Calculated properties

ScCu2Al3 (P6/mmm, No. 191) by PET-OMat-S (machine-learned potential) (remark: without LO-TO splitting) → highest optical phonon frequency at Γ 487 cm-1
NaAlS2 (P-3m1, No. 164) by DFT (PBEsol) (remark: without LO-TO splitting) → highest optical phonon frequency at Γ 449 cm-1